First-principles data

- anatase TiO2 (I41/amd), F on O's site next to Y on Ti's site, charge +1, spin 1/2, about C2v symmetry: DD-PBE0 on HSE06 geometries (remark: a lower, rearranged state exists) sum of F atomic spin populations 0.00 electrons, sum of O atomic spin populations 1.05 electrons, sum of Ti atomic spin populations -0.05 electrons, sum of Y atomic spin populations 0.00 electrons
- α-quartz germania, F-on-O substitution paired with an Y-on-Ge substitution (F(O)–Y(Ge)), q = +1, S = 1/2, approximately C1 symmetry: HSE06 sum of F atomic spin populations 0.00 electrons, sum of Ge atomic spin populations -0.01 electrons, sum of O atomic spin populations 1.02 electrons, sum of Y atomic spin populations -0.01 electrons
- HZO (Pc), F-on-O substitution paired with a Ti-on-Hf substitution (F(O)–Ti(Hf)), polar orthorhombic phase, alternating Hf/Zr (001) layers, charge state 0, S = 1/2, O site coordinated by 2 Hf and 1 Zr (average distance 2.11 Å), approximately C1 symmetry: PBEsol on HSE06 geometries sum of F atomic spin populations 0.02 electrons, sum of Hf atomic spin populations 0.01 electrons, sum of O atomic spin populations 0.09 electrons, sum of Ti atomic spin populations 0.83 electrons, sum of Zr atomic spin populations 0.05 electrons
- gallium(III) nitride, Li-on-Ga substitution paired with an interstitial F atom (Li(Ga)–Fᵢ), spin-1/2 center with charge -2, near-Cs symmetry: HSE06 sum of F atomic spin populations 0.08 electrons, sum of Ga atomic spin populations -0.01 electrons, sum of Li atomic spin populations 0.00 electrons, sum of N atomic spin populations 0.93 electrons
- A-type lanthana, F-on-O substitution paired with an O vacancy defect (F(O)–Vac(O)), spin-3/2 complex with charge -2 and roughly Cs symmetry, on one O site with 6 bonds to La averaging 2.73 Å and another with 4 averaging 2.39 Å: DD-PBE0 on HSE06 geometries (remark: the ground state is unsure) sum of F atomic spin populations 0.08 electrons, sum of La atomic spin populations 1.89 electrons, sum of O atomic spin populations 1.03 electrons
- diamond cubic Si (Fd-3m), S on Si's site next to interstitial F, charge 0, spin 1/2, about Cs symmetry: HSE06 (remark: probably depends on the cell's size; sensitive to the k-mesh) sum of F atomic spin populations 0.02 electrons, sum of S atomic spin populations 0.03 electrons, sum of Si atomic spin populations 0.95 electrons
- cubic Y2O3 (Ia-3), F on O's site next to Zr on Y's site, charge -1, spin 1/2, on the Y site with 6 O at a mean 2.28 Å, about C1 symmetry: r²SCAN on HSE06 geometries sum of F atomic spin populations 0.00 electrons, sum of O atomic spin populations 0.37 electrons, sum of Y atomic spin populations 0.62 electrons, sum of Zr atomic spin populations 0.01 electrons
- zirconium orthosilicate (I4₁/amd), F-on-O substitution paired with a P-on-Si substitution (F(O)–P(Si)), q = -1, S = 1/2, approximately C1 symmetry: HSE06 (remark: this charge is never the stable one) sum of F atomic spin populations 0.06 electrons, sum of O atomic spin populations 0.21 electrons, sum of P atomic spin populations 0.04 electrons, sum of Si atomic spin populations 0.02 electrons, sum of Zr atomic spin populations 0.67 electrons
- β-gallium(III) oxide (C2/m), F-on-O substitution paired with a Zn-on-Ga substitution (F(O)–Zn(Ga)), q = +1, S = 1/2, Ga site (4 O neighbors, d_avg = 1.84 Å) and O site (3 Ga neighbors, d_avg = 1.91 Å), point group ~C1: DD-PBE0 on HSE06 geometries sum of F atomic spin populations 0.00 electrons, sum of Ga atomic spin populations -0.02 electrons, sum of O atomic spin populations 1.02 electrons, sum of Zn atomic spin populations 0.00 electrons
- cubic indium(III) oxide, Hf-on-In substitution paired with an interstitial F atom (Hf(In)–Fᵢ), q = +1, S = 1/2, 6-fold coordinated In site with a mean O–In distance of 2.19 Å, approximate C1 symmetry: PBEsol on HSE06 geometries (remark: a lower, rearranged state exists) sum of F atomic spin populations 0.09 electrons, sum of Hf atomic spin populations -0.01 electrons, sum of In atomic spin populations -0.01 electrons, sum of O atomic spin populations 0.93 electrons
- o-hafnia (Pca2₁), F-on-O substitution paired with a Sr-on-Hf substitution (F(O)–Sr(Hf)), q = 0, S = 1/2, 3-fold coordinated O site with a mean Hf–O distance of 2.10 Å, approximate C1 symmetry: DD-PBE0 on HSE06 geometries (remark: this charge is never the stable one; the electron may be partly the host's own) sum of F atomic spin populations 0.00 electrons, sum of Hf atomic spin populations -0.02 electrons, sum of O atomic spin populations 1.00 electrons, sum of Sr atomic spin populations 0.02 electrons